Calculated properties

SiH3SiH2SiH2 adsorbed on Ru/Si-terminated CsCl-type RuSi(110) precovered with 2.1 tmm per nm², 0.97 nm² cell, tmm: trimethylenemethane by rev-vdW-DF2 (remark: the surface itself rearranges; an adsorbate has partly split) => nearest surface Ru distance from adsorbate Si 2.36 Å, nearest surface Ru distance from adsorbate H 1.72 Å, longest Si-H bond length in the adsorbate 1.69 Å, max. Si-Si bond length (adsorbate) 2.89 Å